First-principles data

Task: estimate the r²SCAN result for Ti5MoIn2 (I4/mmm).
Answer: K<sub>0</sub> 123 GPa

Task: estimate the r²SCAN result for Ir<sub>2</sub>Zn<sub>6</sub>Ga (C2/m).
Answer: iridium 5d occupation number per atom 8.5, occupied Ir 5d band center relative to the Fermi level -2.85 eV, zinc 3d occupation number per atom 10, occupied Zn 3d band center relative to the Fermi level -7.81 eV, gallium 4s occupation number per atom 1.4 and occupied Ga 4s band center relative to the Fermi level -7.81 eV

Q: What does r2SCAN+rVV10 give for Eu<sub>3</sub>SnI<sub>8</sub> (R-3m)?
A: The valence-band hole effective mass within the ab plane is 12 mₑ.

Task: estimate the r²SCAN result for SrLaPd4Si4 (P4/mmm).
Answer: CIELAB lightness 75, a* value 8, b* (CIELAB color) 17 and C*<sub>ab</sub> 19

Task: estimate the r2SCAN+rVV10 result for GeTeSe (P1).
Answer: C24 3.3 GPa, C25 0.3 GPa, C26 1.2 GPa, C34 -3.1 GPa, C35 2.5 GPa and C36 -1.3 GPa

Q: What does r²SCAN give for Ni<sub>2</sub>PtZn<sub>2</sub> (C2/m)?
A: The hyperbolic bandwidth is 0.00 eV and the average interband ε₂ between 800 and 2500 nm is 41.

Task: estimate the r²SCAN result for K<sub>3</sub>Na<sub>2</sub>InO<sub>4</sub> (P2<sub>1</sub>/c).
Answer: minimum In–O interatomic distance 2.06 angstrom, minimum Na–O interatomic distance 2.26 angstrom and minimum K–O interatomic distance 2.60 angstrom

Task: estimate the r²SCAN result for HfNiP (P-6m2).
Answer: volume 14.3 A^3/atom

Task: estimate the r2SCAN+rVV10 result for C₁₀H₈AgN₃O₂ (P2/c).
Answer: m<sub>e</sub>* (DOS) 4.2 mₑ, effective density of states for electrons at T = 300 K 2.2e+20 cm⁻³, E<sub>CB2</sub> − E<sub>CB1</sub> 0.05 eV, effective hole mass 2.3 mₑ, density-of-states mass m<sub>d</sub>* for holes 4.5 mₑ and effective density of states at the valence band edge at 300 K 2.4e+20 cm⁻³

Task: estimate the r²SCAN result for SrMg<sub>2</sub>Au (Cmcm).
Answer: C44 17.3 GPa, C55 34.6 GPa and C66 24.6 GPa

Task: estimate the r²SCAN result for La<sub>2</sub>GaSn<sub>8</sub> (P4/mmm).
Answer: gallium 4p occupation number per atom 1.8, occupied Ga 4p band center relative to the Fermi level -3.94 eV, tin 5s occupation number per atom 1.5, occupied Sn 5s band center relative to the Fermi level -6.83 eV, tin 5p occupation number per atom 2.3 and occupied Sn 5p band center relative to the Fermi level -2.67 eV

Task: estimate the r²SCAN result for Cu<sub>5</sub>Zn<sub>6</sub> (Immm).
Answer: minimum Cu–Zn interatomic distance 2.45 angstrom